{"compound": "LiNbO3-type ZnGeO3", "space_group": "R3c", "system": "-1% uniaxial strain along [11-20]", "method": "PET-OMAD-S (machine-learned potential)", "total energy per atom referenced to zero strain [meV atom⁻¹]": 0.872, "σ_uniaxial (tensile > 0) [GPa]": -2.969}
{"compound": "GaAgCa2", "space_group": "P4/mmm, no. 123", "method": "MS0", "remark": "doubtful", "mean carrier speed at the Fermi energy [10⁵ m/s]": 6.000}
{"compound": "NaSrCdBi", "space_group": "F-43m", "method": "DFT-PBEsol", "wavenumber of the lowest-lying optical phonon at the Brillouin zone centre (negative if imaginary) [1/cm]": 50.72}
{"compound": "VSrP2O8", "space_group": "C2/m, no. 12", "method": "rVV10", "magnetic moment per atom [μB per atom]": 0.1}
{"compound": "In2BiRbI6", "space_group": "R3, no. 146", "method": "DFT-HSE06", "incompressibility [GPa]": 10}
{"compound": "ordered ScTe0.5Se0.5", "space_group": "P-6m2, no. 187", "system": "ε_[0001] = +4.5%, uniaxial", "method": "HSEsol", "computed band-gap energy [eV]": 0.0}
{"compound": "AgScS2", "space_group": "P-42_1m, no. 113", "method": "PET-MAD-S 1.6 (machine-learned potential)", "incompressibility [GPa]": 71}
{"compound": "C15b Laves phase SnCu4Mg", "method": "DFT-r2SCAN", "mean atomic volume [Å^3/atom]": 14}
{"compound": "Zn3HgBeS3Te2", "space_group": "Cm, no. 8", "method": "MACE-MPA-0+D3(BJ) (machine-learned potential)", "wavenumber of the lowest-lying optical phonon at the Brillouin zone centre (negative if imaginary) [1/cm]": 30.14}
{"compound": "PdNbGe", "space_group": "I4mm, no. 107", "method": "SevenNet-l3i5 (machine-learned potential)", "remark": "doubtful: it relaxed to a cell whose proportions differ from the given one's by over 8%", "wavenumber of the lowest-lying optical phonon at the Brillouin zone centre (negative if imaginary) [1/cm]": 119.9}
{"compound": "SnRb4P2", "space_group": "R-3m, no. 166", "method": "r2SCAN-L", "electronic DOS in a window of about ±0.2 eV centered on the Fermi energy [states/eV per atom]": 1.238}
{"compound": "ordered W0.375Mo0.625", "space_group": "P4/mmm, no. 123", "method": "r2SCAN-L", "remark": "doubtful", "electronic DOS in a window of about ±0.2 eV centered on the Fermi energy [states/eV per atom]": 0.482}
{"compound": "NbBiO4", "space_group": "I4_1/a, no. 88", "method": "mBEEF", "remark": "doubtful: it includes the strain energy of another functional's geometry", "ΔE_f [eV per atom]": -2.3}
{"compound": "SnMo4PN2", "space_group": "P-6m2, no. 187", "system": "at the lattice parameters of Ti4SnPN2", "method": "vdW-DF3-opt1", "computed band-gap energy [eV]": 0.0}
{"compound": "InCoNiSc", "space_group": "F-43m, no. 216", "method": "DFT-HSE06", "elastic tensor component C44 [GPa]": 85.27, "largest local magnetic moment (spin contribution) [Bohr magnetons]": 1.739, "Poisson's ratio (Voigt–Reuss–Hill average)": 0.240, "polycrystalline P-wave velocity [km s⁻¹]": 5.264, "shear sound speed (polycrystalline) [km s⁻¹]": 3.077, "θ_D from the mean sound velocity [K]": 406.3}
{"compound": "Th2NiMgN4", "space_group": "Pmm2, no. 25", "method": "DFT-PBEsol", "θ_D from the mean sound velocity [K]": 272.0}
{"compound": "FeMn2Ti3", "space_group": "P4/mmm, no. 123", "system": "(001) plane strained biaxially by +3%", "method": "PBEsol+DMFT", "largest persistent d-electron local moment in the paramagnet [Bohr magnetons]": 0.526, "largest instantaneous d-shell magnetic moment [Bohr magnetons]": 1.990, "quasiparticle mass renormalization": 1.473}
{"compound": "MoIr4Al3", "space_group": "P4/mmm", "method": "DFT-PBEsol", "computed band-gap energy [eV]": 0.0}
{"compound": "InIr2Sc", "space_group": "Fm-3m, no. 225", "method": "HISS", "electronic DOS in a window of about ±0.2 eV centered on the Fermi energy [states/eV per atom]": 0.086}
{"compound": "Mo3NbTi2N6", "space_group": "R3, no. 146", "method": "DFT-r2SCAN", "remark": "doubtful: differences from other cells or methods may come from unequal k-meshes, smearings or other settings", "electrical resistivity at 300 K [μΩ cm]": 47}
{"compound": "FeAl2Si", "space_group": "P63/mmc", "method": "SevenNet-l3i5 (machine-learned potential)", "wavenumber of the lowest-lying optical phonon at the Brillouin zone centre (negative if imaginary) [1/cm]": 119.9}
{"compound": "LaGa2Ge2", "space_group": "I4/mmm", "method": "HISS", "mean atomic volume [Å^3/atom]": 21}
{"compound": "SnTi2PbO6", "space_group": "Amm2, no. 38", "system": "(001) plane strained biaxially by +1.2%", "method": "DFT-HSE06", "computed band-gap energy [eV]": 2.4}
{"compound": "CuIrCa2N2", "space_group": "Pmmm, no. 47", "method": "optB88-vdW", "ΔE_f [eV per atom]": -0.9}